compound  space group  functional  result
Cs2TlVF6  R-3m  r2SCAN+U  site moments (V) 1.55 μB
Na3Mn2O6  C2  HSE06  computed band gap 0.32 eV
Ta4Fe7Si6  Im-3m  r2SCAN  states at the Fermi level 0.27 per eV per atom
TlAgBeF4  P2_1/m  r2SCAN  electron density of states mass 2.1 m_e; effective density of conduction states at 300 K 7.8e+19 per cm³; distance to the next conduction band 2.07 eV; hole mass 6.7 m_e; hole density of states mass 13 m_e; effective density of valence states at 300 K 1.2e+21 per cm³